| crystal | symmetry | case | observed | functional | remark | ionisation energy [eV] |
|---|---|---|---|---|---|---|
| Hg₂STe(110) surface | #122 | 8.8 Å thick film | - | mBEEF | - | 5.58 |
| corundum-type In₂O₃(0001) surface | - | 7.3 Å thick film | In2O3 (Ia-3): ionisation energy 8.15 eV | r2SCAN | - | 6.73 |
| Pt₃Se₄Te₂ | - | isolated sheet | - | HSE06 | doubtful | 5.22 |
| KICl₂(112̄0) surface | #194 | 5.0 Å thick film | - | HSE06 | - | 6.97 |
| Bi₃InS₆(010) surface | #11 | 8.0 Å thick film | - | HSEsol | - | 6.12 |
| BeZn₃S₄(100) surface | #121 | 5.2 Å thick film | - | PBEsol | - | 6.12 |
| Cu₂SiO₃(110) surface | #36 | 14.0 Å thick film | - | LAK | - | 5.87 |
| Hf3Ti2Se10 | C2/m | sheet, 2 layers | - | HISS | - | 6.08 |
| PbGeI₄ | #12 | isolated sheet, 2L | - | r2SCAN | - | 6.27 |
| K₃F₂Br(100) surface | #71 | 10.7 Å thick film | - | r2SCAN | - | 5.14 |
| HgZn4S3Te2 | Cm | (010) surface, 6.1 Å film | - | r2SCAN | - | 5.80 |
| CsNaPH | P3m1 | (11-20) surface, 10.2 Å film | - | rMS-RPBEl | - | 2.65 |
| GaAl₄P₂Sb₃(010) surface | #8 | 8.3 Å thick film | - | PBEsol | - | 5.08 |
| ZrSe2I2 | - | Hf substituting for Zr in a sheet, 16.7% Hf | - | TASK | - | 6.08 |
| Ba₃AlN₃(0001) surface | #176 | 11.1 Å thick film | - | HISS | - | 3.34 |
| LiLuTe2 | R-3m | (11-20) surface, 18.9 Å film | - | r2SCAN | - | 5.06 |
| Sr2SnO4 | Cmce | (110) surface, 5.2 Å film | - | WC | - | 4.25 |
| GeAs₂ | - | neutral Ge-on-As antisite defect (site 4 of 4) in a sheet, simulation box of 48 atoms | - | HSE06 | - | 5.34 |
| Rb₂LiIrH₆(112̄0) surface | #164 | 8.9 Å thick film | - | TASK | - | 4.00 |
| Ga₃NPAs(100) surface | #44 | 3.7 Å thick film | - | MGGAC | - | 5.27 |
| ScSeS | P-1 | (100) surface, 3.7 Å film | - | PBEsol | - | 5.08 |
| AgBS2 | P21 | (100) surface, 13.0 Å film | - | LDA | - | 5.91 |
| InGaS₂ | #8 | isolated sheet, 1 layer thick | - | rev-vdW-DF2 | doubtful | 5.80 |
| SrZrSe₃(010) surface | #62 | 7.9 Å thick film | - | HISS | - | 6.15 |
| WTiO₄ | - | (110)-cut slab, thickness ≈ 7 Å, indexed as {100} in the underlying tetragonal cell, Se substituted for the outermost O | - | r2SCAN | - | 5.41 |
| perovskite CaPbO₃(001) surface | - | 5.7 Å thick film | - | PBEsol | - | 5.33 |
| CuC₄N₂H₄Cl₂ | #12 | isolated sheet, 2L | - | HSE06+D3 | - | 6.91 |
| CsYHgSe₃(110) surface | #63 | 8.1 Å thick film | - | r2SCAN | - | 5.39 |
| carbon nitride imide (HC₂N₃) | - | (110) facet, 3.9 Å thick film | - | HSE06 | - | 7.19 |
| InGa₃Se₃S | #6 | isolated sheet, 2L | - | PBEsol+D3 | doubtful | 5.29 |
| NdAlH6 | R-3m | (11-20) surface, 6.3 Å film | - | v2-sregTM | - | 5.45 |
| Sr₂ZnO₂I₂ | #139 | isolated sheet, 3L | - | EV93 | - | 4.73 |